DFT results

crystal & symmetry & case & functional & remark & result \\
\hline
Sc$_3$InAlN$_5$ & Imm2 & - & PBEsol & doubtful & average high-frequency dielectric constant 8.967; static refractive index n(0) averaged over directions 2.994 \\
BaSr$_3$Ca$_4$Sb$_4$ & Amm2 & - & HSE06 & doubtful & hole effective mass (harmonic mean over directions) 1.457 mₑ \\
V$_2$NbRu & P4/mmm & - & PBEsol & - & D(E) averaged from about 0.4 eV below to about 0.4 eV above E$_F$ 0.676 states/eV per atom; maximum phonon frequency at Γ (simulation cell) 313.8 cm-1 \\
AlB$_4$N$_5$ & R3m & - & HSE06 & - & computed direct band gap 5.507 eV; hole effective mass (harmonic mean over directions) 0.878 mₑ \\
AgCuZnSiS4 & I-4 & - & HSE06 & - & computed direct band gap 2.379 eV \\
Li$_3$YAs$_2$ & P$\bar{3}$m1 & - & WC & - & heat of formation -1.02 eV atom⁻¹ \\
Zn$_3$CdBi$_2$P$_2$N$_8$ & P1 & - & HSE06 & - & heat of formation -0.03 eV atom⁻¹ \\
Ag$_3$Cd$_2$BiO$_6$ & C2/m & (010) plane strained biaxially by -2% & PBEsol & - & D(E) averaged from about 0.4 eV below to about 0.4 eV above E$_F$ 0.233 states/eV per atom; strain energy 8.019 meV/atom; average in-plane normal stress (+ tensile, − compressive) -4.168 GPa \\
PtIn4 & Pm-3m & on the lattice of CoIn4 & HISS+SOC & - & computed VBM–CBM gap 0.00 eV \\
Ge$_3$Pb$_2$C$_3$ & Fmm2 & - & r2SCAN & - & D(E) averaged from about 0.2 eV below to about 0.2 eV above E$_F$ 0.019 states/eV per atom \\
CaLaPdCu & Amm2 & - & TPSS & doubtful: it includes the strain energy of another functional's geometry & heat of formation -0.39 eV atom⁻¹ \\
Sr$_2$Ca$_2$SbBiO & I4mm & uniaxial [001] strain of +1% & PBEsol & without LO-TO splitting & top zone-centre optical mode 286 cm-1 \\